According to optB88-vdW, a neutral missing Au atom in CaAuBi (Cmc21, no. 36) (supercell of 24 atoms) (remark: doubtful: the average over energy may be far from the value at the Fermi level itself, and can even change the other way) has a density of states within about 0.4 eV of the Fermi level of 0.168 states/eV per atom.

At the DFT-PBEsol level, a neutral missing Zr atom (site 2 of 3) in Hf3Zr3Ti2N8 (Cm, no. 8) (supercell of 48 atoms) shows a density of states within about 0.4 eV of the Fermi level of 0.322 states/eV per atom.

At the MVS level, L10 VRh shows a density of states within about 0.4 eV of the Fermi level of 1.039 states/eV per atom.

According to HSE12s, an I atom occupying a Te lattice site in Ni2AgTe3 (P-3m1, no. 164) (1 out of 18) has a density of states within about 0.4 eV of the Fermi level of 0.171 states/eV per atom.

According to DFT-PBEsol, TiCo2Al2 (I4/mmm, no. 139) has a density of states within about 0.4 eV of the Fermi level of 0.932 states/eV per atom, a spin polarisation near the Fermi level of -28.78 % and a largest spin moment on one atom of 1.314 μB.

According to DFT-r2SCAN, L21 MnFe2Si has a density of states within about 0.4 eV of the Fermi level of 0.729 states/eV per atom, a spin polarisation near the Fermi level of 93.48 % and a largest spin moment on one atom of 2.840 μB.

At the DFT-PBEsol level, a neutral missing Pt atom in Pt3Pd5 (R-3m, no. 166) (supercell of 32 atoms) shows a density of states within about 0.4 eV of the Fermi level of 1.616 states/eV per atom.

At the DFT (LDA) level, WCo4Rh4 (Cm) shows a density of states within about 0.4 eV of the Fermi level of 1.403 states/eV per atom, a spin polarisation near the Fermi level of -26.53 % and a largest spin moment on one atom of 1.304 μB.

According to DFT-PBEsol, a neutral missing Y atom (3-fold site) in Y8Ge5S (I-4, no. 82) (supercell of 28 atoms) has a density of states within about 0.4 eV of the Fermi level of 0.491 states/eV per atom.

According to DFT-r2SCAN, a neutral Pd-on-Ti antisite defect in TiPdNi4 (F-43m, no. 216) (supercell of 24 atoms) has a density of states within about 0.4 eV of the Fermi level of 1.091 states/eV per atom.

At the DFT-HSE06 level, a neutral missing vanadium atom (6-fold site) in V3C2Si (P63/mmc, no. 194) (supercell of 48 atoms) shows a density of states within about 0.4 eV of the Fermi level of 0.459 states/eV per atom.

According to SG4, Ni5SiSe2 (I4/mmm, no. 139) has a density of states within about 0.4 eV of the Fermi level of 0.561 states/eV per atom.